formula, symmetry, functional, result
CaBa2Te3, Fddd, r2SCAN+rVV10, hole eff. mass (b direction) 0.63 m₀; a-axis hole effective mass 0.67 m₀; effective mass of holes in the c direction 0.69 m₀
PdRhSrGe2, I-4m2, r²SCAN, average QTAIM atomic volume of Sr 18.0 Å^3; average QTAIM atomic volume of Rh 20.5 Å^3; average QTAIM atomic volume of Pd 19.9 Å^3; average QTAIM atomic volume of Ge 19.4 Å^3